HSE06 run on B2 FeCo, +1.6% axial strain along [001] at fixed cross-section finished: calculated band gap = 0.0 eV; vs observed: unstrained FeCo (phase not stated): band gap 0 eV (metallic, no gap)
r2SCAN run on ilmenite-type SnCdO3, +2.4% [1-100] uniaxial strain finished: volume = 13 Å³ per atom
DD-r2SCANH run on Sn2SeSO10 [No. 5] finished: calculated band gap = 6.0 eV
optB88-vdW run on CH8N4O4S [No. 2], at 1.5 gigapascals (remark: doubtful) finished: hole mass (harmonic mean over directions) = 8.663 m_e
SCAN run on NaLiMgZrSe4 [P2/m], -0.5% uniaxial strain along [100] finished: calculated band gap = 0.9 eV
LDA run on NaHSe [C2/m] (remark: doubtful: it relaxed to a cell whose proportions differ from the given one's by over 8%) finished: formation energy = -0.5 eV per atom; vs observed: NaHSe (phase not stated): formation enthalpy -27.8 kcal/mol (298 K)
PBEsol run on SnVHf2 [No. 123] finished: volume = 19 Å³ per atom
HSE06 run on Co3Ru7Mo2 [No. 6] finished: calculated band gap = 0.0 eV